Simulation summary

formula & space group & functional & log moment slope with log volume & hydrostatic bulk modulus [GPa] \\
\hline
Sc2Co3Ga4 & Fmmm, no. 69 & r²SCAN & 1.26 & 115 \\